Calculated properties

geversite (PtSb₂), (111)-oriented surface, 11.2 Å thin film | PET-OMat-S (machine-learned potential) (remark: doubtful: the cells may differ in a second way, such as a distortion that only some of them made, so their differences needn't come from the stated change) | surface energy 0.85 J/m2
MoSTe in P3m1, trigonal | DFT-LDA (remark: doubtful: it includes the strain energy of another functional's geometry) | energy of formation -0.63 eV/atom
CaGeN2 in I-42d | PET-MAD-S 1.6 (machine-learned potential) | volume 13.2 Å³/atom
ilmenite-type KSbO₃, (112̄0)-oriented surface, 5.5 Å thin film | MACE-MPA-0 (machine-learned potential) | surface energy 0.55 J/m2
delta′-NbN in P63/mmc, (10-10) surface, 10.3 Å film | AM05 | density of states within about 0.2 eV of the Fermi level 0.513 states/eV per atom
CaMg₂Sb₂ in P3̄m1, trigonal, (0001)-oriented surface, 14.9 Å thin film | DFT (PBEsol) | ionization energy 3.91 eV
Zr₃SiO₈ in Cmmm, orthorhombic, point defect Bi_Zr (site 2 of 2), substitution level 1/6 | r2SCAN meta-GGA (remark: doubtful) | net spin moment of the cell 0.333 μB | largest spin moment on one atom 0.062 μB
Sr2ZrTiO6 in Fm-3m | DFT (PBE) | calculated band gap 2.49 eV
CLYC (Cs₂LiYCl₆), point defect Rb_Cs, substitution level 1/8 | r2SCAN meta-GGA | lattice constant a 10.47 Å | mean distance from the doped site to its 12 nearest neighbours 3.676 Å | change in volume per atom -0.507 %
half-Heusler LiAlGe, point defect Sb_Ge, substitution level 1/16 | r2SCAN meta-GGA | lattice constant a 5.987 Å | mean distance from the doped site to its 8 nearest neighbours 2.750 Å | change in volume per atom 1.327 %
low-temperature LaIr₂Si₂, (100)-oriented surface, 6.2 Å thin film | r2SCAN meta-GGA | density of states within about 0.2 eV of the Fermi level 0.570 states/eV per atom
ordered Ge₀.₅Si₀.₅O₂ in Cmmm, orthorhombic, (010)-oriented surface, 12.4 Å thin film | DFT (PBEsol) | ionization energy 7.84 eV
MoSeTe in Pmn2₁, orthorhombic, two-dimensional structure, 3 layers thick | PBE+D3(BJ) | cleavage energy 0.63 J/m2
ordered Sn₀.₅Ge₀.₅O₂ in Cmmm, orthorhombic, point defect Si_Ge, substitution level 1/4 | DFT (PBEsol) | lattice constant a 6.416 Å | lattice constant b 6.528 Å | lattice constant c 3.029 Å | mean distance from the doped site to its 6 nearest neighbours 1.842 Å | change in volume per atom -1.926 %
TiAs in P6₃/mmc, hexagonal, point defect Hf_Ti, substitution level 1/16 | PET-MAD-S 1.6 (machine-learned potential) | substitution energy -0.07 eV
WMo₂Si₆ in C222, orthorhombic, (001)-oriented surface, 19.8 Å thin film | DFT (PBEsol) | work function 4.27 eV
BiSbTe₃ in R3m, rhombohedral, two-dimensional structure, 1 monolayer | HSE06@PBE (remark: doubtful) | electron affinity 3.99 eV
PdTeSe in P3m1, trigonal, point defect I_Se, substitution level 1/9 | r2SCAN meta-GGA | density of states within about 0.4 eV of the Fermi level 0.421 states/eV per atom
TiSi in Cmmm, orthorhombic | PET-OMAD-S (machine-learned potential) | energy of formation -0.62 eV/atom; vs experiment: TiSi (orthorhombic, Pnma): formation enthalpy -39.2 kcal/mol
PdPt₃Se₄S₄ in P1̄, triclinic | revPBE (remark: doubtful: it includes the strain energy of another functional's geometry) | energy of mixing from PdSeS and PtSeS in the P21/c structure -0.692 meV/atom
MnBi in P6₃/mmc, hexagonal, (112̄0)-oriented surface, 8.6 Å thin film | DFT (PBE) | net moment 1.78 μB/atom
hexagonal close-packed Sr, (101̄0)-oriented surface, 14.5 Å thin film | DFT (PBEsol) | surface energy 0.40 J/m2
BaZrAg₂Sb₄ in P4mm, tetragonal, point defect Hf_Zr, substitution level 1/4 | DFT-LDA | lattice constant a 4.250 Å | lattice constant c 10.95 Å | mean distance from the doped site to its 12 nearest neighbours 3.167 Å | change in volume per atom -0.133 %
In₄TeSe₂S in P3m1, trigonal, point defect Al_In (site 2 of 4), substitution level 1/16 | PBE+D3(BJ) | substitution energy -0.30 eV